compound; space group; case; method; remark; result
LiMoN2; R-3m; on the lattice of LiMoO2; DFT-r2SCAN; -; "electronic density of states near the Fermi level (within about 0.2 eV) 0.368 states/eV per atom; average Fermi velocity 4.475 10⁵ m/s"
RuFeTe4; P2/m; +2% strain along the [010] axis, no transverse cell relaxation; DFT (LDA); -; "strain energy 5.592 meV/atom; uniaxial stress σ (positive in tension) 4.190 GPa"
hafnium nitride iodide; -; isolated sheet, +2% in-plane biaxial strain; DFT-PBE; without LO-TO splitting; top zone-centre optical mode 667 1/cm
InAlPAs; R3m; -; DFT-PBEsol; -; computed Eg (direct) 1.163 eV